Simulation summary

Task: estimate the DFT-PBEsol result for orthorhombic AgLiO in Cmmm.
Answer: mean density of states in a window of roughly ±0.4 eV centred on EF 0.104 states/eV per atom, G_Hill 39.13 GPa, VRH-averaged elastic modulus E 102.2 GPa, highest zone-center phonon frequency of the computed cell 623.7 cm-1, Poisson's ratio νH in the Hill approximation 0.306 and longitudinal sound speed in the polycrystalline material 4.797 km s⁻¹

Q: What does MS0 give for tetragonal W3NbTa2 in P4/mmm?
A: The mean density of states in a window of roughly ±0.4 eV centred on EF is 0.696 states/eV per atom.

Task: estimate the vdW-DF-C09 result for tetragonal Zn2PdZr3 in P4/mmm.
Answer: mean density of states in a window of roughly ±0.4 eV centred on EF 0.778 states/eV per atom

Q: What does vdW-DF3-opt2 give for rhombohedral IrTi3Ta2 in R-3m?
A: The mean density of states in a window of roughly ±0.4 eV centred on EF is 0.849 states/eV per atom.

Task: estimate the r²SCAN+SOC result for monoclinic PbGe3 in C2/m.
Answer: mean density of states in a window of roughly ±0.4 eV centred on EF 0.122 states/eV per atom

Q: What does DFT-PBEsol give for orthorhombic In4GaAs4N in Imm2?
A: The mean density of states in a window of roughly ±0.4 eV centred on EF is 0.090 states/eV per atom and the highest zone-center phonon frequency of the computed cell is 479.8 cm-1.

Task: estimate the DFT (LDA) result for tetragonal CoFeSi4 in I422.
Answer: mean density of states in a window of roughly ±0.4 eV centred on EF 0.546 states/eV per atom

Task: estimate the LAK result for MnP-type NiSi.
Answer: mean density of states in a window of roughly ±0.4 eV centred on EF 0.264 states/eV per atom

Task: estimate the MS1 result for orthorhombic Sc4As3Te in Cmmm.
Answer: mean density of states in a window of roughly ±0.4 eV centred on EF 0.283 states/eV per atom

Q: What does rVV10 give for triclinic WMoTa2S8 in P1?
A: The mean density of states in a window of roughly ±0.4 eV centred on EF is 0.491 states/eV per atom, the G_Hill is 34.18 GPa, the VRH-averaged elastic modulus E is 85.42 GPa, the highest zone-center phonon frequency of the computed cell is 386.1 cm-1, the ΔE_mix vs. Cm TaWS4 and Cm TaMoS4 is -0.792 meV/atom and the Poisson's ratio νH in the Hill approximation is 0.250.

Task: estimate the DFT-r2SCAN result for tetragonal Ga5InPd2Ir4 in I4/mmm.
Answer: mean density of states in a window of roughly ±0.4 eV centred on EF 0.259 states/eV per atom, highest zone-center phonon frequency of the computed cell 223.6 cm-1 and ΔE_mix vs. P4/mmm Ir2PdGa3 and P4/mmm Ir2PdIn3 30.33 meV/atom

Q: What does DFT-HSE06 give for tetragonal GaGd3O in P-4m2 (in the unit cell of Gd3AlO)?
A: The mean density of states in a window of roughly ±0.4 eV centred on EF is 0.444 states/eV per atom and the highest spin moment of any atom is 7.117 μ_B.